DFT results

Calculations on substitutional C replacing one Ti atom at a depth of 0.2 Å beneath the TiN(100) surface (C relaxes off the site) with rev-vdW-DF2 (remark: a host atom moved far off its site) yield a distance from C to the nearest Ti of 2.08 Å.